At the DFT-r2SCAN level, cubic Co₂AuS₄ (space group Fd3̄m, #227) shows an energy of formation of -0.38 eV per atom. At the r²SCAN shifted to the HSE06 gap level, NaCdF4 (space group P21/c) shows a refractive index at 589 nm (at 11° from c) of 1.12, a refractive index at 589 nm (along b) of 2.20 and a refractive index at 589 nm (at 32° from a) of 3.01. At the r²SCAN+U+rVV10 level, monoclinic TlCaFeBr₅ (space group C2/c, #15) shows a largest spin moment within a sphere of 3.56 μB. At the DFT-r2SCAN level, monoclinic YMg₅Pt₆ (space group P2/m, #10) shows a permittivity at 633 nm (ε1) of -10 and a permittivity at 633 nm (ε2) of 19.